DFT results

crystal & space group & case & method & result \\
\hline
Sc2GaAl2N5 & R3m & on the lattice of Sc2InAl2N5 & DFT-HSE06 & calculated direct gap E$_g$,dir 2.734 eV \\
NaO$_2$F$_2$ & C2/m & - & DFT-PBEsol & formation energy from the elements -1.1 eV atom⁻¹ \\